DFT results

Crystal & Space group & Method & Average electron effective mass [mₑ] \\
\hline
cubic Sr2CaMoO6 & Fm-3m & GGA-PBE & 0.85 \\